Simulation summary

crystal & space group & functional & remark & mixing enthalpy with respect to Fd-3m Bi2Sn2O7 and Fd-3m Bi2Ge2O7 [meV/atom] \\
\hline
rhombohedral Bi4Sn3GeO14 & #166 & SevenNet-l3i5+D3(BJ) (machine-learned potential) & doubtful: the cell and its end members may not have kept one structure & 0.018 \\